First-principles data

r2SCAN+rVV10 predicts that one Kr atom in amorphous HfAl2O5 (at one cell's lowest site, centred 2.19 Å from the nearest atom of the undisturbed glass, closest contact Kr to O 2.75 Å, at rest) (remark: a learned potential made the glass) has a Bader charge of Kr of 0.00 e, a largest displacement of an atom of the glass of 0.58 Å and a strain energy of the glass of 0.69 eV. r2SCAN+rVV10 predicts that one Kr atom in Ga₂O₃ glass (at one cell's bottleneck, in a ring of 5 Ga and 5 O atoms, centred 1.58 Å from the nearest atom of the undisturbed glass, closest contact Kr to Ga 2.58 Å, at the transition state) (remark: a learned potential made the glass; bonds of the glass change; a lower path may be missing) has a Bader charge of Kr of 0.02 e, a largest displacement of an atom of the glass of 1.31 Å, a strain energy of the glass of 2.58 eV and a strain energy that stays once the gas is removed of 0.64 eV.